First-principles data

Task: estimate the r2SCAN+rVV10 result for O2 on fluorine-treated anatase TiO2(001), terminal F density 4.7 nm⁻² (coverage 0.78 per nm², intact) (remark: the real surface's reconstruction is left out).
Answer: shortest nonbonded O···Ti distance between adsorbate O and surface Ti 3.32 Å and largest change in O–O bond distance upon adsorption 0.000 Å